Simulation summary

harmonic transition-state theory on r2SCAN+rVV10//rev-vdW-DF2 predicts that CCHCHCHC* → CHCHCHC* + C* on O/Rh(111) (O precoverage = 6.0 nm⁻²) (supercell area of 1.01 nm²) (remark: the same calculation in rev-vdW-DF2 missed its lab check on clean surfaces' barriers; the slab's lower magnetic state isn't used) has a base-10 logarithm of the forward reaction rate constant in s⁻¹ at 200 °C of -3.9, a base-10 logarithm of the forward reaction rate constant in s⁻¹ at 300 °C of -1.1, a base-10 logarithm of the forward reaction rate constant in s⁻¹ at 400 °C of 1.0 and a log₁₀(k_−1/s⁻¹), reverse step, per site with θ = 1 for each reacting adsorbate, T = 300 °C of 6.0. harmonic transition-state theory on RPBE//rev-vdW-DF2 predicts that the dissociation of adsorbed BH2F into adsorbed BHF and H on Ru(0001) (remark: a bond is so stretched that an adsorbate may be little more than its pieces; a reactant or product has no intact minimum) has a base-10 logarithm of the forward reaction rate constant in s⁻¹ at 200 °C of 12.4, a base-10 logarithm of the forward reaction rate constant in s⁻¹ at 300 °C of 12.6 and a base-10 logarithm of the forward reaction rate constant in s⁻¹ at 400 °C of 12.7. harmonic transition-state theory on RPBE//rev-vdW-DF2 predicts that the elementary step cyclo[C(CH3)CH2CH2CH2CHCH]* → cyclo[C(CH3)CH2CH2CHCHCH]* + H* on the Mo(110) surface has a base-10 logarithm of the forward reaction rate constant in s⁻¹ at 200 °C of 10.6, a base-10 logarithm of the forward reaction rate constant in s⁻¹ at 300 °C of 11.1, a base-10 logarithm of the forward reaction rate constant in s⁻¹ at 400 °C of 11.4 and a log₁₀(k_−1/s⁻¹), reverse step, per site with θ = 1 for each reacting adsorbate, T = 300 °C of 5.6. harmonic transition-state theory on r2SCAN+rVV10//rev-vdW-DF2 gives the reaction CuO(dmap)* → CuO* + dmap* on Cu(111) (dmap: 1-dimethylamino-2-propoxide) (remark: the same calculation in rev-vdW-DF2 missed its lab check on barriers) a base-10 logarithm of the forward reaction rate constant in s⁻¹ at 200 °C of 3.4, a base-10 logarithm of the forward reaction rate constant in s⁻¹ at 300 °C of 5.1, a base-10 logarithm of the forward reaction rate constant in s⁻¹ at 400 °C of 6.3 and a log₁₀(k_−1/s⁻¹), reverse step, per site with θ = 1 for each reacting adsorbate, T = 300 °C of 10.0. harmonic transition-state theory on r2SCAN+rVV10//rev-vdW-DF2 gives the reaction AlH(CH3)F* → Al(CH3)F* + H* on Al-terminated γ-TiAl(110) (remark: the same calculation in rev-vdW-DF2 missed its lab check on barriers; the slab's lower magnetic state isn't used) a base-10 logarithm of the forward reaction rate constant in s⁻¹ at 200 °C of 12.8, a base-10 logarithm of the forward reaction rate constant in s⁻¹ at 300 °C of 12.7, a base-10 logarithm of the forward reaction rate constant in s⁻¹ at 400 °C of 12.7, a log₁₀(k_−1/s⁻¹), reverse step, per site with θ = 1 for each reacting adsorbate, T = 300 °C of 8.1 and a log10 of the reaction probability per gas-surface collision at 300 °C of 0.0. harmonic transition-state theory on RPBE//rev-vdW-DF2 predicts that decomposition of surface-bound Nb(CH3) to Nb* and CH3* on Si-terminated NbSi2 (10-12) (remark: the saddle has no imaginary mode on a rigid slab; an earlier saddle may be higher; the saddle is mainly another motion than the bond's breaking) has a base-10 logarithm of the forward reaction rate constant in s⁻¹ at 200 °C of 4.2, a base-10 logarithm of the forward reaction rate constant in s⁻¹ at 300 °C of 5.5 and a base-10 logarithm of the forward reaction rate constant in s⁻¹ at 400 °C of 6.4. harmonic transition-state theory on rev-vdW-DF2 gives the reaction Ti(N(CH3)2)3Cp(NH)* + H* → Ti(N(CH3)2)2Cp(NH)* + HN(CH3)2* on N/Ti-terminated TiN(100) (remark: this method missed its lab check on barriers; a lower path, on which other bonds change too, may exist) a 200 °C forward rate constant per site at unit coverages, log10(k/s⁻¹) of 6.0, a 300 °C forward rate constant per site at unit coverages, log10(k/s⁻¹) of 7.2, a 400 °C forward rate constant per site at unit coverages, log10(k/s⁻¹) of 8.0 and a log₁₀(k_−1/s⁻¹), reverse step, per site with θ = 1 for each reacting adsorbate, T = 300 °C of -10.4. harmonic transition-state theory on rev-vdW-DF2 gives SiH* → H* + Si* on the Si-terminated C54-TiSi2(111) surface (remark: this method missed its lab check on barriers) a base-10 logarithm of the forward reaction rate constant in s⁻¹ at 200 °C of 9.6, a base-10 logarithm of the forward reaction rate constant in s⁻¹ at 300 °C of 10.2 and a base-10 logarithm of the forward reaction rate constant in s⁻¹ at 400 °C of 10.7. harmonic transition-state theory on rev-vdW-DF2 gives the reaction Sc(CH3)Cp2* + H* → ScCp2* + CH4* on Al/Sc-terminated Al3Sc(111) (remark: this method missed its lab check on barriers; the barrier may be far too high, as the path may not begin at the reactant's lowest pose) a 200 °C forward rate constant per site at unit coverages, log10(k/s⁻¹) of -1.0, a 300 °C forward rate constant per site at unit coverages, log10(k/s⁻¹) of 1.7, a 400 °C forward rate constant per site at unit coverages, log10(k/s⁻¹) of 3.6 and a log₁₀(k_−1/s⁻¹), reverse step, per site with θ = 1 for each reacting adsorbate, T = 300 °C of -2.1. harmonic transition-state theory on rev-vdW-DF2 gives the CH3CHNC(CH3)NC(CH2)CH3* → CH3C(CH2)NC(CH3)NCCH3* + H* step on the Ni-terminated δ-Ni2Si(100) slab (axes b < a < c) (remark: this method missed its lab check on barriers) a base-10 logarithm of the forward reaction rate constant in s⁻¹ at 200 °C of 4.4, a base-10 logarithm of the forward reaction rate constant in s⁻¹ at 300 °C of 6.0, a base-10 logarithm of the forward reaction rate constant in s⁻¹ at 400 °C of 7.2, a log₁₀(k_−1/s⁻¹), reverse step, per site with θ = 1 for each reacting adsorbate, T = 300 °C of 8.5 and a log10 of the reaction probability per gas-surface collision at 300 °C of 0.0. harmonic transition-state theory on RPBE//rev-vdW-DF2 predicts that SiFI* dissociation to SiF* + I* on the NiSi(111) surface exposing both Ni and Si (remark: the surface itself rearranges; an adsorbate has partly split; the saddle has no imaginary mode on a rigid slab; the saddle is mainly another motion than the bond's breaking) has a base-10 logarithm of the forward reaction rate constant in s⁻¹ at 200 °C of 11.0, a base-10 logarithm of the forward reaction rate constant in s⁻¹ at 300 °C of 11.2 and a base-10 logarithm of the forward reaction rate constant in s⁻¹ at 400 °C of 11.3. harmonic transition-state theory on optB88-vdW//rev-vdW-DF2 gives the dissociation of adsorbed CHNH2 into adsorbed CNH2 and H on W(110) (remark: the same calculation in rev-vdW-DF2 missed its lab check on barriers) a base-10 logarithm of the forward reaction rate constant in s⁻¹ at 200 °C of 10.6, a base-10 logarithm of the forward reaction rate constant in s⁻¹ at 300 °C of 11.1, a base-10 logarithm of the forward reaction rate constant in s⁻¹ at 400 °C of 11.4 and a log₁₀(k_−1/s⁻¹), reverse step, per site with θ = 1 for each reacting adsorbate, T = 300 °C of 5.4. harmonic transition-state theory on optB88-vdW//rev-vdW-DF2 predicts that Ir–F bond scission in IrF* to give Ir* and F* on H-modified Ir(211) (5.5 H adatoms per nm²) (supercell area of 1.09 nm²) (remark: the same calculation in rev-vdW-DF2 missed its lab check on clean surfaces' barriers) has a base-10 logarithm of the forward reaction rate constant in s⁻¹ at 200 °C of 1.2, a base-10 logarithm of the forward reaction rate constant in s⁻¹ at 300 °C of 3.1, a base-10 logarithm of the forward reaction rate constant in s⁻¹ at 400 °C of 4.5 and a log₁₀(k_−1/s⁻¹), reverse step, per site with θ = 1 for each reacting adsorbate, T = 300 °C of 11.8. harmonic transition-state theory on r2SCAN+rVV10//rev-vdW-DF2 predicts that CH2NH* dissociation to CH2N* + H* on the IrAl(110) surface exposing both Al and Ir (remark: the same calculation in rev-vdW-DF2 missed its lab check on barriers) has a base-10 logarithm of the forward reaction rate constant in s⁻¹ at 200 °C of 2.9, a base-10 logarithm of the forward reaction rate constant in s⁻¹ at 300 °C of 4.8, a base-10 logarithm of the forward reaction rate constant in s⁻¹ at 400 °C of 6.1, a log₁₀(k_−1/s⁻¹), reverse step, per site with θ = 1 for each reacting adsorbate, T = 300 °C of -0.7 and a log10 of the reaction probability per gas-surface collision at 300 °C of 0.0. harmonic transition-state theory on RPBE//rev-vdW-DF2 predicts that HF* → F* + H* on Si-terminated NiSi2(111) has a base-10 logarithm of the forward reaction rate constant in s⁻¹ at 200 °C of 6.0, a base-10 logarithm of the forward reaction rate constant in s⁻¹ at 300 °C of 7.0, a base-10 logarithm of the forward reaction rate constant in s⁻¹ at 400 °C of 7.7, a log₁₀(k_−1/s⁻¹), reverse step, per site with θ = 1 for each reacting adsorbate, T = 300 °C of -4.7 and a log10 of the reaction probability per gas-surface collision at 300 °C of -6.3. harmonic transition-state theory on optB88-vdW//rev-vdW-DF2 gives the conversion of Co(CH3C(O)CHC(CH2)O) to Co plus CH3C(O)CHC(CH2)O (all adsorbed) on a CoSi2(111) slab terminated by Si atoms (remark: the same calculation in rev-vdW-DF2 missed its lab check on barriers; the saddle has no imaginary mode on a rigid slab; the surface itself rearranges; the barrier may be too low, as DFT didn't follow the whole path) a base-10 logarithm of the forward reaction rate constant in s⁻¹ at 200 °C of 6.6, a base-10 logarithm of the forward reaction rate constant in s⁻¹ at 300 °C of 7.4, a base-10 logarithm of the forward reaction rate constant in s⁻¹ at 400 °C of 8.1 and a log₁₀(k_−1/s⁻¹), reverse step, per site with θ = 1 for each reacting adsorbate, T = 300 °C of 5.4. harmonic transition-state theory on r2SCAN+rVV10//rev-vdW-DF2 gives *SiClF3 → *SiF3 + *Cl on t-MoSi2(112) (tetragonal phase, Si-terminated) (remark: the same calculation in rev-vdW-DF2 missed its lab check on barriers) a base-10 logarithm of the forward reaction rate constant in s⁻¹ at 200 °C of 4.9, a base-10 logarithm of the forward reaction rate constant in s⁻¹ at 300 °C of 6.2, a base-10 logarithm of the forward reaction rate constant in s⁻¹ at 400 °C of 7.0, a log₁₀(k_−1/s⁻¹), reverse step, per site with θ = 1 for each reacting adsorbate, T = 300 °C of -4.7 and a log10 of the reaction probability per gas-surface collision at 300 °C of -7.1. harmonic transition-state theory on optB88-vdW//rev-vdW-DF2 predicts that the elementary reaction chain-C6* → CCCC* + C2* on NiAl(110) (Al/Ni termination) (chain-C6: a chain of bare carbon atoms) (remark: the same calculation in rev-vdW-DF2 missed its lab check on barriers) has a base-10 logarithm of the forward reaction rate constant in s⁻¹ at 200 °C of -0.6, a base-10 logarithm of the forward reaction rate constant in s⁻¹ at 300 °C of 1.5, a base-10 logarithm of the forward reaction rate constant in s⁻¹ at 400 °C of 3.0 and a log₁₀(k_−1/s⁻¹), reverse step, per site with θ = 1 for each reacting adsorbate, T = 300 °C of 3.5.